According to r2SCAN, Ni2PtCu2Ga2 [C2/m] has a unscreened plasma energy of free electrons of 5.65 eV, a least unscreened plasma energy over polarisations of 4.78 eV, a lowest plasmon of 16.49 eV, a plasmonic quality −ε1/ε2 at 633 nm of 0.27, a sunlight absorbed by an opaque piece of 36 % and a daylight through a 10 nm film of 25 %. According to HSE06, Mn3GeI8 [R-3m] has a sizes of the largest moments within atomic spheres (Mn) of 4.63 μB. At the r2SCAN level, K2CdCr2O8·2H2O [P-1] shows an electron effective mass of 4.80 m_e. At the r2SCAN+rVV10 level, FrPd2Sb [Pmmn] shows an electrons per atom (filled shells, Pd 4d) of 9.4, a band centre from the Fermi level (filled shells, Pd 4d) of -2.85 eV, an electrons per atom (filled shells, Sb 5s) of 1.6, a band centre from the Fermi level (filled shells, Sb 5s) of -9.95 eV, an electrons per atom (filled shells, Sb 5p) of 3.6 and a band centre from the Fermi level (filled shells, Sb 5p) of -3.23 eV.